crystal; space group; case; method; average outward displacement of the defect's nearest neighbors [Å]; largest atomic shift in the host crystal [Å]
ZrTaSe2Te2; P2/m; neutral V_Zr, 24-atom supercell; PBEsol; -0.141; 0.232
ordered Hf0.5Zr0.5N; P-6m2; neutral V_Zr, 36-atom supercell; PBE; 0.095; 0.097